Computed values

## Si-site-doped SiGe (F-43m) with 7.3×10²⁰ O atoms per cm³ (3.12% of that sublattice), ordered alloy host, periodically repeated neutral impurities of 3m point symmetry, r2SCAN lattice of the dopant-free host, spin-orbit coupling not included
LAK on r²SCAN geometries results
remark: not checked against measurements; another form is close in energy, and other methods may prefer it
energy of the conduction valley at L relative to the band edge (undoped host): 0.451 eV
change on doping in the energy of the conduction valley at L relative to the band edge: -0.002 eV

## SiGe (F-43m) at 6.25% Be occupancy of the Ge site (1.5×10²¹ Be atoms per cm³), ordered alloy, neutral dopants in a periodic supercell, undoped r2SCAN lattice parameters, without SOC
TASK on r²SCAN geometries results
remark: not checked against measurements
energy of the conduction valley at L relative to the band edge (undoped host): 0.541 eV
change on doping in the energy of the conduction valley at L relative to the band edge: 0.051 eV

## GaP (F-43m) with Si on 3.12% of the Ga sites (7.7×10²⁰ cm⁻³), periodic array of neutral dopants, at the undoped r2SCAN lattice, no spin-orbit coupling
HSE06 on r²SCAN geometries results
remark: not checked against measurements
energy of the conduction valley at L relative to the band edge (undoped host): 0.240 eV
change on doping in the energy of the conduction valley at L relative to the band edge: 0.033 eV
energy of the conduction valley at Γ relative to the band edge (undoped host): 0.508 eV
change on doping in the energy of the conduction valley at Γ relative to the band edge: 0.068 eV

## Ge-site-doped SiGe (F-43m) with 3.7×10²⁰ Cd atoms per cm³ (1.56% of that sublattice), ordered alloy, neutral dopants in a periodic supercell, undoped r2SCAN lattice parameters, without SOC
LAK on r²SCAN geometries results
remark: not checked against measurements; its carriers are neither clearly free nor bound
energy of the conduction valley at L relative to the band edge (undoped host): 0.451 eV
change on doping in the energy of the conduction valley at L relative to the band edge: -0.007 eV

## Al-site-doped AlSb (F-43m) with 5.4×10²⁰ Mg atoms per cm³ (3.12% of that sublattice), periodic doping, neutral charge state, lattice vectors held at pristine r2SCAN+rVV10 values, SOC off
HSE06 on r²SCAN geometries results
remark: not checked against measurements
energy of the conduction valley at L relative to the band edge (undoped host): 0.191 eV
change on doping in the energy of the conduction valley at L relative to the band edge: 0.019 eV
energy of the conduction valley at Γ relative to the band edge (undoped host): 0.527 eV
change on doping in the energy of the conduction valley at Γ relative to the band edge: 0.052 eV

## AlSb (F-43m) at 6.25% Si occupancy of the Al site (1.1×10²¹ Si atoms per cm³), periodic doping, neutral charge state, lattice vectors held at pristine r2SCAN+rVV10 values, SOC off
TASK on r²SCAN geometries results
remark: not checked against measurements
energy of the conduction valley at L relative to the band edge (undoped host): 0.373 eV
energy of the conduction valley at Γ relative to the band edge (undoped host): 0.956 eV

## Sb-site-doped AlSb (F-43m) with 5.4×10²⁰ Te atoms per cm³ (3.12% of that sublattice), periodic doping, neutral charge state, lattice vectors held at pristine r2SCAN+rVV10 values, SOC off
TASK on r²SCAN geometries results
remark: not checked against measurements
energy of the conduction valley at L relative to the band edge (undoped host): 0.373 eV
change on doping in the energy of the conduction valley at L relative to the band edge: 0.014 eV
energy of the conduction valley at Γ relative to the band edge (undoped host): 0.956 eV
change on doping in the energy of the conduction valley at Γ relative to the band edge: -0.025 eV

## Ge-site-doped SiGe (F-43m) with 3.7×10²⁰ Zn atoms per cm³ (1.56% of that sublattice), ordered alloy, neutral dopants in a periodic supercell, undoped r2SCAN lattice parameters, without SOC
LAK on r²SCAN geometries results
remark: not checked against measurements
energy of the conduction valley at L relative to the band edge (undoped host): 0.451 eV
change on doping in the energy of the conduction valley at L relative to the band edge: -0.006 eV

## Al-site-doped AlSb (F-43m) with 5.4×10²⁰ Ge atoms per cm³ (3.12% of that sublattice), periodic doping, neutral charge state, lattice vectors held at pristine r2SCAN+rVV10 values, SOC off
LAK on r²SCAN geometries results
remark: not checked against measurements
energy of the conduction valley at L relative to the band edge (undoped host): 0.216 eV
energy of the conduction valley at Γ relative to the band edge (undoped host): 0.705 eV
change on doping in the energy of the conduction valley at Γ relative to the band edge: -0.079 eV

## SiGe (F-43m) at 6.25% S occupancy of the Ge site (1.5×10²¹ S atoms per cm³), ordered alloy, neutral dopants in a periodic supercell, undoped r2SCAN lattice parameters, without SOC
DFT-r2SCAN results
remark: not checked against measurements; its carriers are neither clearly free nor bound
energy of the conduction valley at L relative to the band edge (undoped host): 0.421 eV

## ZnTe (F-43m) with As on 6.25% of the Te sites (1.1×10²¹ cm⁻³), periodic array of neutral dopants, at the undoped r2SCAN+rVV10 lattice, no spin-orbit coupling
DFT-r2SCAN results
remark: not checked against measurements
energy of the conduction valley at L relative to the band edge (undoped host): 0.355 eV
change on doping in the energy of the conduction valley at L relative to the band edge: 0.044 eV

## SiGe (F-43m) with V on 6.25% of the Ge sites (1.5×10²¹ cm⁻³), ordered alloy, periodic array of neutral dopants, at the undoped r2SCAN lattice, no spin-orbit coupling
DFT-r2SCAN results
remark: not checked against measurements
energy of the conduction valley at L relative to the band edge (undoped host): 0.421 eV